Calculated properties

Li14MnCuO9 [P3], biaxial ε∥ = +2%, (0001) plane
functional: r2SCAN
remark: doubtful: the cells may be in different spin or electronic states, so their differences needn't come from the stated change
magnetization M: 0.22 μB per atom

Sr2CaCoS6 [P21/c], on the lattice of Sr2CaIrS6
functional: r2SCAN
magnetization M: 0.10 μB per atom